Simulation summary

We ran r²SCAN+U on LaYTi2O6 (Pmc21) and found that its electron effective mass is 2.70 mₑ.